Calculated properties

At the AM05 level, triclinic Mg3ZnAl2P2N8 in P1 (remark: doubtful: it includes the strain energy of another functional's geometry) shows an E_form of -1.08 eV/atom. According to LDA, orthorhombic Ca2PtSn in Cmc21 has a DOS near E_F (about ±0.2 eV) of 0.310 states/eV per atom. At the HLE17 level, trigonal RbCuInF6 in P-31c shows a largest atomic spin magnetic moment of 0.713 μ_B. At the GGA-PBEsol level, Cu3VSe2Te2 in I-4m2 shows an electron effective mass m* of 1.29 m0. At the HSE level, MgCrRh4Ga2 in P4/mmm shows an E_form of -0.79 eV/atom. According to PBEsol+D3(BJ), monoclinic Ge5Si7C4 in Pm (+2% uniaxial deformation along [001]) has a DOS near E_F (about ±0.4 eV) of 0.106 states/eV per atom. At the r²SCAN level, monoclinic Sr4MgZnSb4 in Cm shows a computed E_g^dir of 1.109 eV. According to HSE, orthorhombic KAlTe2 in Cccm has a V/N of 36.9 A^3/atom. At the mTASK level, tetragonal HfFeIr2 in P4/mmm shows a net spin moment of 0.79 μ_B/atom. According to AM05, tetragonal K2NiBr4 in I4/mmm (remark: doubtful) has a V/N of 29.7 A^3/atom. At the r²SCAN+D3(BJ) level, triclinic PtS2Cl6 in P-1 (external pressure of 4 GPa) shows a computed E_g of 1.96 eV. At the GGA-PBEsol level, MoFe4Au in F-43m (-1% biaxial strain in the (001) plane) (remark: doubtful) shows a DOS near E_F (about ±0.2 eV) of 0.875 states/eV per atom, a spin polarization near E_F of -17.51 %, a largest atomic spin magnetic moment of 1.703 μ_B, an elastic strain energy of 3.012 meV per atom and a direction-averaged in-plane stress σ_ip (positive for tension) of -3.821 GPa.